Calculated properties

β-Si3N4, complex formed by a Ti dopant on a Si site and a H interstitial, charge -2, spin 1/2, about Cs symmetry, nucleus: N with 2 Si at 1.62 to 1.67 Å and 1 Ti at 1.98 Å, 1.98 Å from the atom with the most spin, mean of 2 alike by DD-PBE0 on HSE06 geometries => isotropic part of the nitrogen-14 hyperfine tensor -2.78 MHz, axial part b of the ¹⁴N hyperfine interaction (A∥ = a_iso + 2b) 1.32 MHz, quadrupolar coupling constant CQ for nitrogen-14 1.22 MHz, site spin magnetisation (Voronoi-cell integration) 0.032 electrons
wurtzite AlN in P63mc, #186, Al self-interstitial, charge +2, spin 1/2, about C3v symmetry, nucleus: N with 4 Al at 1.87 to 1.89 Å, 5.7 Å from the atom with the most spin, mean of 3 alike by PBEsol on HSE06 geometries (remark: this charge is never the stable one; rough, as it's sensitive to the k-mesh) => isotropic part of the nitrogen-14 hyperfine tensor 5.69 MHz, axial part b of the ¹⁴N hyperfine interaction (A∥ = a_iso + 2b) 0.28 MHz
wurtzite GaN in P63mc, F on N's site next to a vacancy of Ga, charge +1, spin 1, about Cs symmetry, nucleus: N with 3 Ga at 1.92 to 1.93 Å, with the most spin, mean of 2 alike by HSE06 (remark: the ground state is unsure) => isotropic part of the nitrogen-14 hyperfine tensor 18.1 MHz, axial part b of the ¹⁴N hyperfine interaction (A∥ = a_iso + 2b) 18.9 MHz, quadrupolar coupling constant CQ for nitrogen-14 4.15 MHz, η_EFG 0.05, site spin magnetisation (Voronoi-cell integration) 0.834 electrons, PAW-sphere s spin population of the atom 0.023 electrons
sinoite (Si2N2O), missing N atom, charge -2, spin 1/2, about C1 symmetry, nucleus: N with 3 Si at 1.68 to 1.88 Å, 1.88 Å from the atom with the most spin by HSE06 => isotropic part of the nitrogen-14 hyperfine tensor 39.7 MHz, axial part b of the ¹⁴N hyperfine interaction (A∥ = a_iso + 2b) 1.72 MHz, quadrupolar coupling constant CQ for nitrogen-14 -1.93 MHz, η_EFG 0.40, site spin magnetisation (Voronoi-cell integration) 0.050 electrons, PAW-sphere s spin population of the atom 0.012 electrons